Calculations on an O atom (bonded to 2 In and 2 Zn at 1.98 to 2.18 Å) in amorphous InGaZnO4 generated with a cooling rate of 270 K/ps (undefected host, quenched structure no. 7) with DFT (r2SCAN) (remark: such values missed their lab check; a learned potential made the glass) yield a quadrupole coupling C_Q of ¹⁷O of 1.91 MHz and a field-gradient asymmetry η of 0.38.